Calculated properties

Crystal	Symmetry	System	Method	Remark	Result
tetragonal NbP	I41md, No. 109	freestanding 0.66 nm (112) film, thickness: 6 atomic layers, termination: asymmetric (Nb on top), adsorbate: O (ordered, top side only), coverage: 3.4 atoms/nm²	PBEsol on rescaled r²SCAN geometries	-	density of states at the Fermi level (per atom of the conductor) 0.537 states/(eV atom)
hexagonal Co	P63/mmc, No. 194	freestanding 0.79 nm (0001) film, 4-atomic-layer slab, ordered H adsorption on the top side at a coverage of 9.6 × 10¹⁴ atoms/cm²	RPBE on rescaled PBEsol geometries	-	density of states at the Fermi level (per atom of the conductor) 1.11 states/(eV atom)
hexagonal TaSi2	P6222, No. 180	unsupported nanowire of diameter 0.59 nm with its axis along [2-1-10], made, Ta3Si6 per period, 9 atoms in total	PBEsol on rescaled r²SCAN geometries	partly reconstructed from the ideal cut	density of states at the Fermi level 0.153 states/(eV atom)
Al3Ti	I4/mmm	antisite disorder, D022 structure, long-range order parameter 0.75, where 1 is ordered and 0 random, begun with parallel moments	LDA on PBEsol geometries	relaxed without spin	density of states at the Fermi level 0.50 states/(eV atom); energy above the perfect crystal 0.107 eV/atom
hexagonal Os	P63/mmc, No. 194	freestanding 1.08 nm (0001) film, 5-atomic-layer slab, ordered N adsorption on the top side at a coverage of 7.7 × 10¹⁴ atoms/cm²	RPBE on rescaled r²SCAN geometries	-	density of states at the Fermi level (per atom of the conductor) 0.850 states/(eV atom)
VSi2	P6222	free-standing 0.61 nm diameter [0001] nanowire, 15 atoms per repeat, as V5Si10	RPBE on rescaled r²SCAN geometries	partly reconstructed from the ideal cut; functionals differ widely on its moments; its moments gain little, and may vanish with more k-points	density of states at the Fermi level 0.608 states/(eV atom)
cubic Al3Sc	Pm-3m, No. 221	random substitution of aluminum by ruthenium, Al-site fraction 4%, overall site fraction 2.9/100	PBEsol	-	density of states at the Fermi level 0.38 states/(eV atom)
cubic Ni	Fm-3m, No. 225	freestanding 0.73 nm (110) film, 6-layer slab	RPBE on rescaled PBEsol geometries	-	density of states at the Fermi level 1.63 states/(eV atom)
tetragonal TaP	I41md, No. 109	freestanding 0.57 nm (001) film, thickness: 4 atomic layers, termination: asymmetric (Ta on top), adsorbate: F (ordered, top side only), coverage: 9 atoms/nm²	PBEsol + non-self-consistent spin-orbit coupling on rescaled r²SCAN geometries	-	density of states at the Fermi level (per atom of the conductor) 0.601 states/(eV atom)
ScAl	Pm-3m	free-standing 1.07 nm thick (111) film, 11 atomic layers, both faces Al-terminated	PBEsol on rescaled r²SCAN geometries	-	density of states at the Fermi level 0.578 states/(eV atom)
tetragonal CuAl2	I4/mcm, No. 140	random substitution of copper by ruthenium, Cu-site fraction 19%, overall site fraction 6.2/100	LDA on PBEsol geometries	-	density of states at the Fermi level 0.39 states/(eV atom)
orthorhombic Co2Si	Pnma, No. 62	anti-site disordering, chemical long-range order 0.51 (1 ordered, 0 random), spin-polarized from a ferromagnetic start	LDA on PBEsol geometries	any ferromagnetism of this host is weak, and may not be real; a cell changed shape, which a film might not allow	density of states at the Fermi level 1.0 states/(eV atom); energy above the perfect crystal 0.211 eV/atom